Simulation summary

Task: estimate the PBEsol+DMFT result for Ta2WVS8 (space group P3m1).
Answer: largest paramagnetic-state d-shell local moment at long times 0.601 Bohr magnetons and largest unscreened (instantaneous) d-shell local moment 1.852 Bohr magnetons

Q: What does r²SCAN give for the (11-20) face of rhombohedral PtPd2Ni4 (space group R3m) (6.6 Å film)?
A: The γ_surf is 2.0 J m-2.

Q: What does r²SCAN give for the (110) face of tetragonal ZrAlMoN3 (space group I4mm) (4.3 Å film)?
A: The E_vac − EF is 2.9 eV.

Q: What does r2SCAN+rVV10 give for the (100) surface of IrRh2Zn (space group I4/mmm) (7.6 Å film)?
A: The E_vac − EF is 5.1 eV.

Q: What does r²SCAN give for the point defect Ga_As in orthorhombic silver thioarsenate (space group Pmn2_1) (1 in 4)?
A: The energy of substitution is -0.5 eV.

Q: What does HSE give for the point defect Cr_V in monoclinic Ca2VO3 (space group C2/m) (1 in 8)?
A: The calculated largest gap near EF is 2.918 eV, the calculated HOMO-LUMO energy gap ΔEHL is 2.918 eV, the total spin moment ms of the cell is 1 Bohr magnetons and the max. atomic spin moment ms is 3.378 Bohr magnetons.

Task: estimate the r²SCAN result for the point defect Na_Al in orthorhombic RuAl2 (space group Fddd) (25% Na).
Answer: a 4.722 Å, cell length b 8.047 Å, c lattice constant 9.201 Å, mean distance between the dopant and its 10 nearest neighbours 2.698 Å and ΔV_atom/V_atom 5.881 %

Q: What does GGA-PBEsol give for a (10-10)-cut slab of Zr3O (about 8 Å thick)?
A: The E_vac − EF is 3.2 eV.